A sheet of W3SeS5 was studied in Stillinger-Weber (force field) (remark: doubtful: the cell and its end members may not have kept one structure), where its energy of mixing from WS2 and WSe2 as such sheets equals 4.853 meV/atom.
SrYTiB2O7 [R3, rhombohedral] was studied in SevenNet-0 (machine-learned potential) (remark: doubtful: the cell and its end members may not have kept one structure), where its energy of mixing from SrTi2B2O7 and SrY2B2O7 in the R32 structure equals -21.37 meV/atom.
Within PBEsol, a free-standing 2D crystal of vanadium tin sulfide VSnS4 [C2/m, monoclinic] (number of layers: 1) is found to have a density of states within about 0.2 eV of the Fermi level of 0.439 states/eV per atom, a spin polarisation near the Fermi level of 64.77 % and a largest spin moment on one atom of 0.762 μB.
A (111) slab of face-centered cubic Ru (film thickness 8.7 Å) was studied in PBEsol, where its mean distance to the nearest neighbour equals 2.582 Å, its distance between the film's outermost nuclei equals 6.378 Å and its shortest distance between two atoms equals 2.582 Å.